DFT results

Crystal & Space group & Case & Functional & Remark & Result \\
\hline
In2GaAlN4 & P-42m & neutral Al-on-In antisite, 32-atom cell, from the pure elements & TPSS & doubtful: it includes the strain energy of another functional's geometry & defect formation energy -3.22 eV \\
LaCrF6 & Fm-3m & (001) surface, 12.6 Å film & PBEsol & - & ionization energy 5.63 eV \\